r2SCAN+rVV10 run on pseudomorphic Ag on Au(111) finished: lattice mismatch strain with respect to the film's own fcc (111) (positive for a film in tension) = 0.6 %